Calculated properties

Q: What does r2SCAN meta-GGA give for Mg2Au (space group Pnma) (no spin)?
A: The modulus of rigidity is 24.4 GPa and the modulus of elasticity in tension is 64.9 GPa.

Task: estimate the r2SCAN meta-GGA result for MnSi<sub>2</sub> (space group C2/m).
Answer: heat of formation -0.12 eV per atom

Task: estimate the r2SCAN+rVV10 result for ScSn2Bi3 (space group P-3m1).
Answer: net magnetic moment μ 0.00 μB per atom

Q: What does r2SCAN+rVV10 give for Sn<sub>3</sub>CuAs<sub>5</sub> (space group P-1) (NSP calculation)?
A: The volume per atom is 26.7 Å3/atom.

Task: estimate the r2SCAN meta-GGA result for a (104)-oriented surface of Ga<sub>3</sub>Co<sub>4</sub>Fe (space group P4/mmm).
Answer: surface formation energy 1.92 J m⁻²

Q: What does r2SCAN meta-GGA give for Sr3WCr2MnCu2 (space group P-3m1)?
A: The volume per atom is 26.0 Å3/atom.

Q: What does r2SCAN+U give for MoMg<sub>2</sub>O<sub>4</sub> (space group Fd-3m)?
A: The modulus of rigidity is 61 GPa and the modulus of elasticity in tension is 163 GPa.

Task: estimate the PET-OMat, harmonic, on a structure that the potential relaxed and DFT didn't result for InY<sub>3</sub>BaSi<sub>2</sub> (space group Pmmn).
Answer: lowest Γ-point optical phonon frequency from a machine-learned potential (negative if imaginary) 24 cm^-1, maximum phonon frequency at Γ from a machine-learned interatomic potential (no NAC) 328 cm^-1, lowest phonon frequency at cell-doubling wavevectors from a machine-learning potential (negative if imaginary) -38 cm^-1, largest imaginary phonon frequency from a machine-learning potential (given as negative, 0 if none) -38 cm^-1 and maximum phonon frequency (machine-learning potential) 331 cm^-1

Q: What does r2SCAN meta-GGA give for GaZnGeN<sub>3</sub> (space group Pna2<sub>1</sub>)?
A: The theoretical density is 6.09 g/cc and the E<sub>coh</sub> is 4.20 eV per atom.

Q: What does r2SCAN+U give for ZnFeO2 (space group P-4m2)?
A: The volume per atom is 12.1 Å3/atom.

Task: estimate the HSE06 hybrid DFT result for Te<sub>2</sub>S<sub>4</sub> (space group C2/m).
Answer: calculated bandgap 2.08 eV

Task: estimate the r2SCAN+rVV10 result for NbPTe<sub>3</sub>Se (space group P-1) (remark: the magnetic order is undecided).
Answer: maximum atomic magnetic moment μ<sub>max</sub> 0.41 μB, μ_0M_s 0.05 T and abs((N_↑ − N_↓)/(N_↑ + N_↓)) at E<sub>F</sub> 20 %